DFT results

the reaction HCOOH* → HCOO* + H* on Rh(211) precovered with 5.6 Cl per nm² (1.07 nm² cell) was studied in harmonic transition-state theory on RPBE//rev-vdW-DF2 (remark: the reactant is unbound in this method, so this means little), where its base-10 logarithm of the forward reaction rate constant in s⁻¹ at 200 °C equals 5.9, its base-10 logarithm of the forward reaction rate constant in s⁻¹ at 300 °C equals 7.2 and its base-10 logarithm of the forward reaction rate constant in s⁻¹ at 400 °C equals 8.0.

Within harmonic transition-state theory on optB88-vdW//rev-vdW-DF2, CCCH2CH2CH(O)CO(a) → CCCH2CH2CH(C)O(a) + O(a) on the Ir(100) facet (remark: the same calculation in rev-vdW-DF2 missed its lab check on barriers) is found to have a base-10 logarithm of the forward reaction rate constant in s⁻¹ at 200 °C of -0.3, a base-10 logarithm of the forward reaction rate constant in s⁻¹ at 300 °C of 1.9, a base-10 logarithm of the forward reaction rate constant in s⁻¹ at 400 °C of 3.5 and a log10 of the reverse rate constant in s⁻¹ at 300 °C, per site at unit coverages of 3.1.

Within harmonic transition-state theory on optB88-vdW//rev-vdW-DF2, the reaction Ru(EtCp)2* + H* → Ru(EtCp)* + EtCpH* on Ru(10-15) precovered with 11.8 H per nm² (1.69 nm² cell, EtCpH: 1-ethylcyclopentadiene) (remark: the same calculation in rev-vdW-DF2 missed its lab check on clean surfaces' barriers; an adsorbate's ring lies on the surface, and has nearly left its metal; an adsorbed state may be short-lived; the barrier may be too low, as DFT didn't follow the whole path; DFT didn't follow the whole path; may be too fast, as any rise to the separated fragments isn't counted) is found to have a log10 k_fwd (s⁻¹ per site, unit coverages) at 200 °C of 2.3, a log10 k_fwd (s⁻¹ per site, unit coverages) at 300 °C of 4.2 and a log10 k_fwd (s⁻¹ per site, unit coverages) at 400 °C of 5.6.

the reaction Mo(CH2CHCH2)Cp(CO)2* → Mo(cyclo[CCHCHCHCH])(CH2CHCH2)(CO)2* + H* on Mo(321) precovered with 1.8 (Cp) per nm² (periodic surface cell of 1.67 square nanometres) was studied in harmonic transition-state theory on r2SCAN+rVV10//rev-vdW-DF2 (remark: the same calculation in rev-vdW-DF2 missed its lab check on clean surfaces' barriers; an adsorbate's ring lies on the surface, and has nearly left its metal; it may split as it lands; may be too fast, as any rise to the separated fragments isn't counted), where its base-10 logarithm of the forward reaction rate constant in s⁻¹ at 200 °C equals 4.3, its base-10 logarithm of the forward reaction rate constant in s⁻¹ at 300 °C equals 5.9 and its base-10 logarithm of the forward reaction rate constant in s⁻¹ at 400 °C equals 7.0.

Within harmonic transition-state theory on optB88-vdW//rev-vdW-DF2, the reaction Al(hfac)Cl2* → AlCl2* + hfac* on Al/Cu-terminated θ-CuAl2(101) (hfac: hexafluoroacetylacetonate) (remark: the same calculation in rev-vdW-DF2 missed its lab check on barriers; the surface itself rearranges; DFT didn't follow the whole path) is found to have a base-10 logarithm of the forward reaction rate constant in s⁻¹ at 200 °C of 2.1, a base-10 logarithm of the forward reaction rate constant in s⁻¹ at 300 °C of 4.0, a base-10 logarithm of the forward reaction rate constant in s⁻¹ at 400 °C of 5.4 and a log10 of the reverse rate constant in s⁻¹ at 300 °C, per site at unit coverages of 8.0.